Simulation summary

Ti2PtRhCu2Al2 (P-4m2) was studied in PBEsol, where its room-temperature resistivity equals 76.6 μΩ-cm.

Within PBEsol, Au5Cu (P4/mmm) is found to have a room-temperature resistivity of 2.8 μΩ-cm.

Within r2SCAN, cubic Mg₂ScPd (#216) is found to have a room-temperature resistivity of 25.1 μΩ-cm.

MgSc3Ru2 (P4/mmm) was studied in PBEsol, where its room-temperature resistivity equals 12.5 μΩ-cm.

tetragonal Ti₄IrRh (#123) was studied in PBEsol, where its room-temperature resistivity equals 9.9 μΩ-cm.

V3B4 (Immm) (on the lattice of Ti3B4) was studied in PBEsol, where its room-temperature resistivity equals 18.3 μΩ-cm.

hexagonal CuAg (#187) (on the lattice of PdAg) was studied in PBEsol, where its room-temperature resistivity equals 4.9 μΩ-cm.

HfTaCSb (P-6m2) was studied in PBEsol, where its room-temperature resistivity equals 22.4 μΩ-cm.

tetragonal BaRu₂GeAs (#107) was studied in PBEsol, where its room-temperature resistivity equals 21.9 μΩ-cm.

Within r2SCAN, tetragonal IrCu₄Al₅ (#83) is found to have a room-temperature resistivity of 14.2 μΩ-cm.

Within r2SCAN, TiTaMo6 (Amm2) is found to have a room-temperature resistivity of 6.4 μΩ-cm.

monoclinic TiTaWMo (#6) was studied in r2SCAN, where its room-temperature resistivity equals 17.9 μΩ-cm.

trigonal Zr₂Ni₄ZnAl (#164) was studied in PBEsol, where its room-temperature resistivity equals 23.1 μΩ-cm.

ZrNbGaC (P-6m2) was studied in PBEsol, where its room-temperature resistivity equals 45.2 μΩ-cm.

tetragonal CaAgGaAl₂ (#107) was studied in r2SCAN, where its room-temperature resistivity equals 12.4 μΩ-cm.

Ti3VCN3 (Pmm2) was studied in PBEsol, where its room-temperature resistivity equals 34.1 μΩ-cm.

tetragonal InPtPd₂ (#123) was studied in r2SCAN, where its room-temperature resistivity equals 11.7 μΩ-cm.

tetragonal SrCd₂Ga₂ (#139) was studied in r2SCAN, where its room-temperature resistivity equals 11.8 μΩ-cm.

orthorhombic Ta₃MoSiP₃ (#38) was studied in PBEsol, where its room-temperature resistivity equals 26.3 μΩ-cm.

tetragonal NbW₅Ta₂ (#139) (on the lattice of NbW5Mo2) was studied in PBEsol, where its room-temperature resistivity equals 3.4 μΩ-cm.

trigonal LaSc₂S₃ (#164) was studied in PBEsol, where its room-temperature resistivity equals 22.0 μΩ-cm.

Mg3Sc3Au2 (P-62m) (on the lattice of Mg3Sc3Rh2) was studied in r2SCAN, where its room-temperature resistivity equals 41.5 μΩ-cm.

cubic TiNb₂ (#227) (on the lattice of TiW2) was studied in PBEsol (remark: doubtful), where its room-temperature resistivity equals 63.7 μΩ-cm.

SrGaSi (I41md) was studied in r2SCAN, where its room-temperature resistivity equals 85.2 μΩ-cm.

W7Ge (Pm-3) (on the lattice of V7Ge) was studied in r2SCAN, where its room-temperature resistivity equals 21.1 μΩ-cm.

Within PBEsol, rhombohedral Hf₂InN (#166) is found to have a room-temperature resistivity of 21.9 μΩ-cm.

Within r2SCAN, cubic HfCu₄Ga (#216) is found to have a room-temperature resistivity of 58.1 μΩ-cm.

Within PBEsol, tetragonal RuRh₂Pd (#123) is found to have a room-temperature resistivity of 8.6 μΩ-cm.

Within r2SCAN, rhombohedral SrCaCuGa (#160) is found to have a room-temperature resistivity of 31.2 μΩ-cm.

TiTaAgC (R3m) was studied in PBEsol (remark: doubtful), where its room-temperature resistivity equals 62.4 μΩ-cm.

cubic CaCu₅ (#216) (on the lattice of LaCu5) was studied in PBEsol, where its room-temperature resistivity equals 22.0 μΩ-cm.

W2IrRu (P4/mmm) was studied in r2SCAN, where its room-temperature resistivity equals 12.4 μΩ-cm.